DFT results

Crystal; Symmetry; experimental value; Theory; Formation energy per atom [eV atom⁻¹]
Cr3Rh2Ir3; Immm; -; DFT-r2SCAN; -0.2
Tl2MgSnSe4; I-42m; -; r²SCAN+rVV10; -0.7
In2CrBr8; C2/m; -; r²SCAN+U+rVV10; -0.9
YRh2GeSi; P4/nmm; -; DFT-r2SCAN; -1.0
Fe2Mo3O12; P-1; Fe2Mo3O12 (P21/c): formation enthalpy -702 kcal/mol (298 K); r²SCAN+U; -1.8
RbPuSnI6; P312; -; r²SCAN+U; -1.2
Pd4Zn3Al; I4/mmm; -; DFT-r2SCAN; -0.7
TlCu4F7; Immm; -; r²SCAN+U; -1.6